Calculated properties

TASK on r2SCAN+rVV10 geometries run on 2H-WSe2 (P63/mmc) with N on 2.08% of the Se sites (6.7×10²⁰ cm⁻³), bulk layered crystal, periodic array of neutral dopants, at the undoped r2SCAN+rVV10 lattice, no spin-orbit coupling (remark: not checked against measurements; its carriers are neither clearly free nor bound) finished: magnetic moment per impurity atom = 0.48 Bohr magnetons, N local moment = 0.08 Bohr magnetons, magnetization on the sites adjacent to N = 0.04 Bohr magnetons